NaLiAl2Te4 in I-4, tetragonal; LDA; orientationally averaged effective hole mass (harmonic average) 0.472 m_0
PbHg2ZnTe3S in Pmm2; PBEsol; orientationally averaged effective hole mass (harmonic average) 1.040 m_0; highest zone-center phonon frequency of the computed cell 216.5 cm⁻¹; formation energy referenced to the Pmm2 phases of PbHg2ZnTe4 and PbHg2ZnS4 10.26 meV/atom
CsKSeS in P3m1, trigonal; PBEsol (remark: doubtful: two programs disagree under PBEsol); orientationally averaged effective hole mass (harmonic average) 2.559 m_0
InGaAl3Sb5 in Imm2, orthorhombic; LDA; orientationally averaged effective hole mass (harmonic average) 0.121 m_0